With DFT (r2SCAN), we obtain for Sr2CdP2 (Cmc21) an ion-clamped dielectric constant (r²SCAN) of 8.02.
With DFT (r2SCAN), we obtain for LiCaCuGeS4 (Pc, no. 7) an ion-clamped dielectric constant (r²SCAN) of 5.37.
With DFT (r2SCAN), we obtain for Na4Zn3V3O12Cl (P63, no. 173) an ion-clamped dielectric constant (r²SCAN) of 2.60.
Calculations on Fr2GeO3 (C2/m) with DFT (r2SCAN) yield an ion-clamped dielectric constant (r²SCAN) of 2.99.
With DFT (r2SCAN), we obtain for K4Ni3Si12P8 (Pm-3n, no. 223) an ion-clamped dielectric constant (r²SCAN) of 22.52.
Calculations on CdGeN2 (Pna21) with DFT (r2SCAN) yield an ion-clamped dielectric constant (r²SCAN) of 6.10.
Calculations on AlNbO4 (I41md, no. 109) with DFT (r2SCAN) yield an ion-clamped dielectric constant (r²SCAN) of 4.77.
Calculations on BaLaMgTaN4 (P21/c, no. 14) with DFT (r2SCAN) yield an ion-clamped dielectric constant (r²SCAN) of 6.17.
With DFT (r2SCAN), we obtain for LiHoMgWN4 (Pc, no. 7) an ion-clamped dielectric constant (r²SCAN) of 5.24.
With DFT (r2SCAN), we obtain for Hf3GeO8 (I-42m) an ion-clamped dielectric constant (r²SCAN) of 4.52.
With DFT (r2SCAN), we obtain for Mg4Zr13O30 (P1, no. 1) an ion-clamped dielectric constant (r²SCAN) of 4.48.
Calculations on Cs2TlP7 (Cm, no. 8) with DFT (r2SCAN) yield an ion-clamped dielectric constant (r²SCAN) of 5.68.
Calculations on RbTaVO5F (Cc, no. 9) with DFT (r2SCAN) yield an ion-clamped dielectric constant (r²SCAN) of 4.14.
Calculations on Zr3TiO8 (I-42m, no. 121) with DFT (r2SCAN) yield an ion-clamped dielectric constant (r²SCAN) of 5.25.
With DFT (r2SCAN), we obtain for BeSiAsP (Pmm2, no. 25) an ion-clamped dielectric constant (r²SCAN) of 9.22.
Calculations on KNa3Li4(O2)4 (P-3m1, no. 164) with DFT (r2SCAN) yield an ion-clamped dielectric constant (r²SCAN) of 2.55.
With DFT (r2SCAN), we obtain for BeAl3As3Te (R3m, no. 160) an ion-clamped dielectric constant (r²SCAN) of 7.97.
Calculations on Hf(CN2)2 (C2/c, no. 15) with DFT (r2SCAN) yield an ion-clamped dielectric constant (r²SCAN) of 4.22.
With DFT (r2SCAN), we obtain for Ga4Si2As2TeSe3 (P3m1) an ion-clamped dielectric constant (r²SCAN) of 8.55.
Calculations on LiSr4CeCd4As7 (R3m, no. 160) with DFT (r2SCAN) yield an ion-clamped dielectric constant (r²SCAN) of 11.42.
Calculations on CuHg2AlS4 (I-4, no. 82) with DFT (r2SCAN) yield an ion-clamped dielectric constant (r²SCAN) of 8.45.
With DFT (r2SCAN), we obtain for ZrFePo (F-43m) an ion-clamped dielectric constant (r²SCAN) of 20.46.
With DFT (r2SCAN), we obtain for Mg3HgSe4 (P-43m, no. 215) an ion-clamped dielectric constant (r²SCAN) of 5.33.
With DFT (r2SCAN), we obtain for MgIn2SnN4 (Pmn21, no. 31) an ion-clamped dielectric constant (r²SCAN) of 6.60.